Simulation summary

crystal, symmetry, system, method, result
Ta₂WSiC₄, "P3m1, no. 156", "(0001) biaxial strain, ε = +0.75%", r2SCAN, calculated band gap 0.00 eV
TaNb₂MoC₄, "Cm, no. 8", -, r2SCAN-L, density of states within about 0.2 eV of the Fermi level 0.283 states/eV per atom
NaAuSe, "P6₃/mmc, no. 194", in the unit cell of NaAuTe, LDA, shear modulus (Hill average) 10.95 GPa; Young's modulus (Hill average) 28.40 GPa; elastic constant C11 65.24 GPa; elastic constant C12 41.19 GPa; elastic constant C13 9.61 GPa; elastic constant C33 17.92 GPa
copper germanide, "Pm-3m, no. 221", -, r2SCAN, volume 12.4 Å³ per atom